Calculations on the reaction PH3(g) → PH2* + H* (dissociative adsorption; PH2 goes to the Ga atom and H to the As atom) at two bonded surface atoms (bare Ga and bare As) on clean GaAs(110), strained by +1.5% in its plane (1.39 nm² cell) with transition-state theory on HSE06-D3(BJ)//r²SCAN+rVV10 (remark: r2SCAN+rVV10 missed its lab check on barriers) yield a lg(r/s⁻¹) per free surface site, gas → TS, 1 Torr, 400 °C of -0.8, a lg(r/s⁻¹) per free surface site, gas → TS, 1 Torr, 550 °C of -0.2, a lg(r/s⁻¹) per free surface site, gas → TS, 1 Torr, 700 °C of 0.3, a log10 k_ads→TS (k in s⁻¹) at 400 °C of 2.6, a log10 k_ads→TS (k in s⁻¹) at 550 °C of 4.4 and a log10 k_ads→TS (k in s⁻¹) at 700 °C of 5.7.